Computed values

Formula, Case, Functional, Remark, Result
gas-phase dissociative ionization e⁻ + Nb(NtBu)(NEt2)2 → Nb(NEt2)2⁺ (rearranged) + NtBu + 2 e⁻, -, ωB97M-V//ωB97X-D3(BJ), not checked against measurements, thermochemical threshold at 0 K 10.82 eV
SiF2I2 adsorbed on Si-terminated Mo5Si3(110), -, r2SCAN+rVV10//rev-vdW-DF2, the same calculation in rev-vdW-DF2 missed its lab check, "adsorption energy E_ads (negative = bound) -0.59 eV; E_form using HF, SiH₄, HI and H₂ gases as references -4.58 eV"
acetic acid vapor adsorbed on unpassivated Ni(111), "non-dissociative adsorption, θ = 1.20 nm⁻²", rev-vdW-DF2, -, minimum O-Ni distance between adsorbate O and surface Ni 1.98 Å
the reaction Mo(NH)F3* → Mo(HF)NF2* on Mo/N-terminated β-Mo2N(001), -, rev-vdW-DF2, -, "dTS(N-H), breaking bond 1.34 Å; length of the forming F-H bond in the transition state 1.14 Å; magnitude of the TS imaginary frequency with the slab atoms held fixed 772 cm^-1; net charge on the adsorbate at the saddle point (Bader partitioning) -1.12 e; zero-point energy correction to the forward activation energy -0.12 eV"